compound & case & method & remark & avg. O bond length (O CN = 4, negative polar face) [Å] & mean Bader charge q$_{B}$ of oxygen with 4 cation neighbours at the negatively polarised face [e] \\
\hline
vacuum-separated ZrO$_{2}$ (001) slab containing 6 cation planes and constructed from the non-centrosymmetric orthorhombic structure (space group Pca2_1) & polar axis [001], 1 × (O → NH) per side per 27 Å², surfaces named by the polarization before relaxation & r2SCAN+rVV10 & not checked against measurements; the film left that phase as it relaxed, and what it became depends on the search & 2.24 & -1.38 \\